Simulation summary

IrNi3Si4 [Pm] (+2% biaxial strain in the (100) plane) was studied in GGA-PBE, where its volume equals 13.2 A^3/atom.
CuAu-I GaAlAs2 (+3% isotropic strain within the (110) plane) was studied in GFN1-xTB (tight binding), where its volume equals 23.4 A^3/atom.